DFT results

W$_3$Ru$_3$Pt$_2$ (Pmmm) was studied in r²SCAN, where its electrons per atom (filled shells, W 5d) equals 4.8, its band centre from the Fermi level (filled shells, W 5d) equals -3.30 eV, its electrons per atom (filled shells, Ru 4d) equals 7.3, its band centre from the Fermi level (filled shells, Ru 4d) equals -3.03 eV, its electrons per atom (filled shells, Pt 5d) equals 8.7 and its band centre from the Fermi level (filled shells, Pt 5d) equals -4.67 eV. Within r²SCAN, MnPd$_6$Te (P4/mmm) is found to have a states at Fermi level with spin-orbit coupling of 0.64 per eV per atom.